{"formula": "AgO₆RuTe", "sg": "P-31c", "case": "at a temperature of 300 K", "xc": "r²SCAN", "frequency below which heat is carried in 100 nm grains (50%) [cm-1]": 71, "frequency below which heat is carried in 100 nm grains (90%) [cm-1]": 275}
{"formula": "GaHfIrRu", "sg": "F-43m", "case": "at a temperature of 300 K", "xc": "r²SCAN", "frequency below which heat is carried in 100 nm grains (50%) [cm-1]": 102, "frequency below which heat is carried in 100 nm grains (90%) [cm-1]": 175}
{"formula": "AlCuP₂Se₆", "sg": "R3", "case": "at a temperature of 600 K", "xc": "r²SCAN+rVV10", "frequency below which heat is carried in 100 nm grains (50%) [cm-1]": 35, "frequency below which heat is carried in 100 nm grains (90%) [cm-1]": 86}
{"formula": "Rb₂Se₃", "sg": "Cmc2₁", "case": "at a temperature of 300 K", "xc": "r²SCAN+rVV10", "frequency below which heat is carried in 100 nm grains (50%) [cm-1]": 31, "frequency below which heat is carried in 100 nm grains (90%) [cm-1]": 69}
{"formula": "β′-Mg₉Si₅", "case": "at a temperature of 300 K", "xc": "r²SCAN", "frequency below which heat is carried in 100 nm grains (50%) [cm-1]": 73, "frequency below which heat is carried in 100 nm grains (90%) [cm-1]": 226}
{"formula": "MoO₆SrV", "sg": "P1", "case": "at a temperature of 300 K", "xc": "r²SCAN+U", "frequency below which heat is carried in 100 nm grains (50%) [cm-1]": 66, "frequency below which heat is carried in 100 nm grains (90%) [cm-1]": 219}
{"formula": "Ca₃Na₂O₁₀Si₃", "sg": "C2/c", "case": "at a temperature of 300 K", "xc": "r²SCAN", "frequency below which heat is carried in 100 nm grains (50%) [cm-1]": 81, "frequency below which heat is carried in 100 nm grains (90%) [cm-1]": 218}
{"formula": "As₂Mg", "sg": "I4₁22", "case": "at a temperature of 600 K", "xc": "r²SCAN", "frequency below which heat is carried in 100 nm grains (50%) [cm-1]": 54, "frequency below which heat is carried in 100 nm grains (90%) [cm-1]": 143}
{"formula": "6H-Ba₃FeO₉Ru₂", "case": "at a temperature of 300 K", "xc": "r²SCAN+U", "frequency below which heat is carried in 100 nm grains (50%) [cm-1]": 66, "frequency below which heat is carried in 100 nm grains (90%) [cm-1]": 214}
{"formula": "Bi₄Th₃", "sg": "I-43d", "case": "at a temperature of 600 K", "xc": "r²SCAN+rVV10", "frequency below which heat is carried in 100 nm grains (50%) [cm-1]": 46, "frequency below which heat is carried in 100 nm grains (90%) [cm-1]": 94}
{"formula": "IrO₉P₃", "sg": "P-1", "case": "at a temperature of 300 K", "xc": "r²SCAN", "frequency below which heat is carried in 100 nm grains (50%) [cm-1]": 72, "frequency below which heat is carried in 100 nm grains (90%) [cm-1]": 235}
{"formula": "As₂O₅", "sg": "P2₁2₁2₁", "case": "at a temperature of 600 K", "xc": "r²SCAN", "frequency below which heat is carried in 100 nm grains (50%) [cm-1]": 99, "frequency below which heat is carried in 100 nm grains (90%) [cm-1]": 278}